DFT results

Si(100)-(2×1), with one H on each dimer atom, V atom (in C6H14O3V; bonded to 3 O, and to Si of the surface) of the adsorbed product of the step Si-H* + VO(OiPr)3 → Si-VO(OiPr)2* + iPrOH, coverage 0.85 per nm²; r2SCAN ΔSCF on r2SCAN+rVV10 geometries (remark: not checked against measurements; the product may have lower forms; less sure for a transition metal in a compound); initial-state part of the V 2p3/2 shift (relative to V bonded to 4 O in gaseous VO(OiPr)3): 0.05 eV